Calculations on a 2D slab of Ga₆Se₅S in Cm (number of layers: 1) with PBEsol+D3(BJ) (remark: doubtful) yield an ionisation energy of 5.7 eV. Calculations on a thin (112̄0)-oriented layer of ordered Ga₀.₂₅Al₀.₇₅P₀.₇₅As₀.₂₅ (about 10 Å thick, orientation given in the ordered crystal's axes, with nitrogen in place of the outermost arsenic) with HISS+SOC yield an ionisation energy of 6.3 eV. With hybrid DFT (HSE06), we obtain for the ordered In₀.₂Ga₀.₈P₀.₂As₀.₈(112̄0) surface in R3m (6.0 Å thick) an ionisation energy of 5.5 eV. Calculations on the (010) surface of MgHg2S3 in Imm2 (12.3 Å film) with HISS yield an ionisation energy of 7.0 eV. Calculations on a sheet of Mo4S5Se2Te with HISS (remark: doubtful) yield an ionisation energy of 5.9 eV. With r2SCAN+D3(BJ)-ATM, we obtain for the Ce₂N₂Se(101̄1) surface in P3̄m1 (15.1 Å thick) an ionisation energy of 2.8 eV. Calculations on the ordered Mg₀.₂₅Hg₀.₇₅Se₀.₂₅Te₀.₇₅(112̄0) surface in R3m (9.1 Å thick) with HISS yield an ionisation energy of 5.9 eV. With DFT (PBEsol), we obtain for Se substituting for S (3-fold site) in a sheet of Sc2S3 (1 in 21) an ionisation energy of 6.9 eV. With r2SCAN+rVV10, we obtain for the (101) surface of BaCaPb in P4/nmm (8.9 Å film) an ionisation energy of 3.7 eV. With hybrid DFT (HSE06), we obtain for a neutral Vac_Te center (site 5 of 5) in a sheet of Ga₄In₂Te₅Se (36-site supercell) (remark: doubtful) an ionisation energy of 5.5 eV. Calculations on the (110) surface of KO in Cmce (7.2 Å film) with r2SCAN+D3(BJ)-ATM yield an ionisation energy of 2.5 eV. With hybrid DFT (HSE06), we obtain for the (110) surface of BaMnAs2O8 in C2/m (8.9 Å film) (remark: not the ground state) an ionisation energy of 7.8 eV. Calculations on the CdRb₂FCl₃(100) surface in Immm (11.1 Å thick) with DFT (PBEsol) yield an ionisation energy of 6.0 eV. Calculations on the AlW₂NbN₄(112̄0) surface in P3m1 (6.0 Å thick) with DFT (r2SCAN) yield an ionisation energy of 3.7 eV. With DFT (PBEsol), we obtain for the AlSc₆N₇(100) surface in C2/m (9.8 Å thick) an ionisation energy of 3.5 eV. Calculations on the (010) surface of CsHO in Pnma (8.6 Å film) with r2SCAN+rVV10 yield an ionisation energy of 3.4 eV. With hybrid DFT (HSE06), we obtain for the (100) surface of Cs2TeCl4Br2 in I4/mmm (3.8 Å film) an ionisation energy of 6.7 eV. Calculations on the Cu₂BeI₄(101) surface in I4̄2m (5.3 Å thick) with DFT (PBEsol) yield an ionisation energy of 5.3 eV. Calculations on the GaBiO₃(001) surface in P2₁/c (11.3 Å thick) with r2SCAN+rVV10 yield an ionisation energy of 6.0 eV. With LDA+U, we obtain for a P_Se center (site 3 of 4) in a sheet of PtVSe₄ (P doping level: 12.5%) an ionisation energy of 5.2 eV. With DFT (PBEsol), we obtain for the double perovskite PtLa₂MgO₆(010) surface (8.5 Å thick) an ionisation energy of 5.1 eV. With r2SCAN+rVV10, we obtain for a 2D slab of InBiSb₂Te₆ in Pm (number of layers: 2) (remark: doubtful) an ionisation energy of 5.1 eV. With optB88-vdW, we obtain for the (100) surface of Rb2CaCl2I2 in I4/mmm (13.3 Å film) an ionisation energy of 5.3 eV. Calculations on the (11-20) surface of In4AlN3P2 in R3m (7.3 Å film) with BEEF-vdW yield an ionisation energy of 5.4 eV. With HISS, we obtain for the (110) surface of CsVCl6 in F-43m (7.1 Å film) an ionisation energy of 8.6 eV. Calculations on the (100) surface of RbAuSeS2 in C2/c (12.1 Å film) with sX-LDA yield an ionisation energy of 5.4 eV. With TM, we obtain for the BiSn₂SbTe₅(010) surface in Cm (12.4 Å thick) an ionisation energy of 4.5 eV. Calculations on the (11-20) surface of Al5As2Sb3 in R3m (6.3 Å film) with DFT (r2SCAN) yield an ionisation energy of 5.3 eV. Calculations on a 2D slab of TeS₂ in C2 (number of layers: 2) with rev-vdW-DF2 yield an ionisation energy of 5.7 eV. With hybrid DFT (HSE06), we obtain for the ordered Sn₀.₂Ge₀.₈Se₀.₈Te₀.₂(112̄0) surface in R3m (6.0 Å thick) an ionisation energy of 5.2 eV. With hybrid DFT (HSE06), we obtain for the ZnHg₂Te₃(112̄0) surface in P3m1 (6.7 Å thick) an ionisation energy of 5.5 eV. Calculations on the AuKI₄(001) surface in P2₁/c (20.3 Å thick) with HISS yield an ionisation energy of 6.4 eV.